[GGA-PBEsol] In8PAs3Sb4 (space group R3m): bulk modulus K = 49 GPa
[GW (G0W0 from PBEsol)] rhombohedral Al₅In₂Sb₄As₃ (space group R3m, #160): calculated minimum vertical band gap = 1.062 eV
[r2SCAN meta-GGA] MoTaW4 (space group Cmmm): DOS near E_F (about ±0.2 eV) = 0.364 states/eV per atom
[sX-LDA] monoclinic SnCu₂MgSe₃Te (space group Cm, #8): volume = 25 Å³/atom
[r2SCAN meta-GGA] cubic PdPtCa₂ (space group Fm3̄m, #225): volume = 21 Å³/atom
[DFT-LDA] orthorhombic Co₄Ir₃Ni (space group C222, #21): magnetic moment = 0.6 μ_B/atom
[PBEsol+D3(BJ)] tetragonal AlAgSe₂ (space group P4̄m2, #115), -0.75% (001) biaxial strain: strain energy per atom = 0.481 meV atom⁻¹, average in-plane stress (tensile positive) = -0.440 GPa
[vdW-DF2] monoclinic ScBr₂Cl (space group C2/m, #12): volume = 31 Å³/atom
[DFT-LDA] TeSO6 (space group R-3): c13 = 109.8 GPa, c33 = 390.9 GPa, c44 = 226.8 GPa, Poisson's ratio from the Hill-averaged bulk and shear moduli = 0.128, speed of sound (longitudinal, polycrystalline) = 7.827 km/s, polycrystalline shear wave velocity = 5.113 km/s
[GGA-PBEsol] orthorhombic NbAlO₄ (space group Cmmm, #65), ε_[100] = -3%, uniaxial: calculated energy band gap = 1.5 eV
[GGA-PBEsol] tetragonal ScMgNO (space group P4/mmm, #123): volume = 10 Å³/atom
[DFT-LDA] monoclinic GaBiO₃ (space group Cm, #8), under 12 GPa: volume = 11 Å³/atom
[mBEEF] monoclinic Sc₃Y₂N₅ (space group C2/m, #12): volume = 13 Å³/atom
[HISS] FrPtO2 (space group Cmcm): calculated energy band gap = 0.0 eV
[GGA-PBEsol] tetragonal WTa₂Ti (space group P4/mmm, #123), using the TiTa₂Cr cell parameters: minimum optical phonon frequency ω_min at the Γ point (imaginary modes negative) = 96.72 1/cm
[r²SCAN+rVV10] rhombohedral ordered Mg₀.₂Zn₀.₈S (space group R3m, #160): calculated energy band gap = 2.8 eV
[DFT-LDA] rhombohedral BiAlCdTe (space group R3m, #160) (remark: doubtful: the gap is so narrow that the bands may be inverted): conduction-band effective mass = 0.02 m_e
[HSE06 hybrid DFT] CuInAl3GaO8 (space group R3m): volume = 10 Å³/atom
[HISS] tetragonal PdLaGe₂Si (space group I4mm, #107), -2% (100) biaxial strain (remark: doubtful): strain energy per atom = 10.02 meV atom⁻¹
[GGA-PBEsol] tetragonal CaCu₂SiS₄ (space group I4̄2m, #121): Debye temperature from elastic constants = 266.4 K
[GGA-PBEsol] tetragonal OsAgCsO₄ (space group I4̄, #82) (remark: doubtful): one-third of the trace of the high-frequency dielectric tensor = 4.202, polarization-averaged long-wavelength refractive index = 2.050
[r2SCAN meta-GGA] triclinic Ga₄Se₂Te₃S (space group P1, #1): mean nearest-neighbour (NN) distance of sulfur for a coordination number of 3 = 2.372 Å
[PET-OMat-S (machine-learned potential)] hexagonal Pt₃Mo (space group P6₃/mmc, #194): volume = 16 Å³/atom
[DFT-LDA] tetragonal CdNaPO₄ (space group I4̄, #82): ΔE_f = -2.2 eV/atom